compound; space group; case; functional; remark; result
rutile TiO2; P42/mnm; P on Ti's site; r2SCAN; -; Bader charge of the P atom (defect charge +1) 3.73 e
tetragonal BaTiO3; P4mm; interstitial P; r2SCAN; the perfect host is probably unstable at 0 K; "Bader charge of the P atom (defect charge +5) 3.80 e; Bader charge of the P atom (defect charge +3) 2.72 e; Bader charge of the P atom (defect charge -1) 0.05 e"
γ-InSe; -; Se-site P (PSe), at the 3a Wyckoff position with 3 In nearest neighbours, average distance 2.65 Å; r2SCAN+rVV10; -; "Bader charge of the P atom (defect charge 0) -0.75 e; Bader charge of the P atom (defect charge -1) -0.80 e"
cubic SrTiO3; -; Sr-site P (PSr); r2SCAN; -; "Bader charge of the P atom (defect charge +3) 3.86 e; Bader charge of the P atom (defect charge +1) 2.30 e"
orthorhombic Si2CN4; Aea2, no. 41; N-site P (PN), 8b site, CN = 1 (C), d_avg = 1.21 Å; r2SCAN; this charge state isn't settled; Bader charge of the P atom (defect charge -2) -0.40 e
AlSb; F-43m; interstitial P; r2SCAN+rVV10; -; "Bader charge of the P atom (defect charge +1) -1.11 e; Bader charge of the P atom (defect charge 0) -1.63 e; Bader charge of the P atom (defect charge -1) -1.72 e"
cubic AlAs; -; P at an interstitial site (P_i); r2SCAN; -; Bader charge of the P atom (defect charge -1) -1.63 e
rutile MgF2; -; P at an interstitial site (P_i); r2SCAN; -; "Bader charge of the P atom (defect charge -2) -1.49 e; Bader charge of the P atom (defect charge -3) -2.21 e"
2H-MoTe2; P6_3/mmc, no. 194; Mo-site P (PMo); r2SCAN+rVV10; this charge state isn't settled; Bader charge of the P atom (defect charge +1) -0.33 e
bixbyite In2O3; Ia-3; P on In's site, on the 24d site with 6 O neighbours at a mean 2.19 Å; r2SCAN; -; Bader charge of the P atom (defect charge +2) 3.84 e